Computed values

Cs₂Rb₂Au₂HCl (P2/m, no. 10) was studied in DFT (PBEsol), where its formation energy equals -0.57 eV/atom. ZnAlSbS (R3m, no. 160) was studied in DFT (PBEsol), where its formation energy equals -0.40 eV/atom. rubidium sodium phosphide (RbNa₂P) (Fm3̄m, no. 225) was studied in MACE-MPA-0+D3(BJ) (machine-learned potential), where its formation energy equals -0.30 eV/atom. Within HSE06 hybrid DFT, Ga₄AlP₄As (I4̄m2, no. 119) is found to have a formation energy of -0.55 eV/atom.